| compound | case | theory | remark | average O adsorption energy referenced to gaseous H₂O less H₂, negative if exothermic [eV] |
|---|---|---|---|---|
| chemisorbed atomic O layer on the Ru(0001) surface | O areal density 10.5 atoms nm⁻² | rev-vdW-DF2 | this method missed its lab check on pure metals | -0.21 |